Computed values

BC_ad → B_ad + C_ad on molybdenum (321)
functional: rev-vdW-DF2
remark: this method missed its lab check; only an estimate, as no saddle converged
activation barrier from the adsorbed reactant: 0.92 eV

CH2(ads) → CH(ads) + H(ads) on the Ru(0001) surface
functional: r2SCAN+rVV10//rev-vdW-DF2
remark: the same calculation in rev-vdW-DF2 missed its lab check
activation barrier from the adsorbed reactant: 0.06 eV

the reaction HCO* → CO* + H* on Rh(111) precovered with 6.0 CO per nm², 1.01 nm² cell
functional: r2SCAN+rVV10//rev-vdW-DF2
remark: the same calculation in rev-vdW-DF2 missed its lab check on clean surfaces' barriers; the slab's lower magnetic state isn't used
activation barrier from the adsorbed reactant: 0.46 eV
reverse activation barrier from the separately adsorbed products: 1.39 eV
energy of the transition state less that on the clean surface, both relative to the gas: 0.15 eV